WC gives TiPdGe in P-62m a mean density of states in a window of roughly ±0.2 eV centred on EF of 0.546 states/eV per atom. v2-sregTM gives Ir3PtCu in R3m (at 2.5 GPa) a mean density of states in a window of roughly ±0.2 eV centred on EF of 1.098 states/eV per atom. PBEsol+SOC gives Cs1 Te5 Ti1 U1 in Pmma ((001) biaxial strain, ε = +2.4%) a theoretical energy band gap of 0.00 eV. MACE-MPA-0 (machine-learned potential) predicts that C1 Fe2 Ru1 Zn1 in P4/mmm (at a pressure of 5 GPa) has an average volume per atom of 11.4 Å³ per atom. HSE06 predicts that Cd2 S2 Te3 Zn3 in R3m ((0001) biaxial strain, ε = -1%) has a theoretical energy band gap of 0.90 eV. rev-vdW-DF2 predicts that TaNb2MoS8 in Pmm2 has a ΔEf of -1.16 eV/atom. r2SCAN predicts that Co1 Pd5 Pt2 in I4/mmm (ferromagnetic (101) planes stacked antiferromagnetically) (remark: doubtful: the cells may be in different spin or electronic states, so their differences needn't come from the stated change) has an average volume per atom of 14.7 Å³ per atom. r2SCAN gives Ti3Co3GeSi2 in P-6 (+3% uniaxial strain along [0001]) a mean strain normal to the load axis of -0.894 %.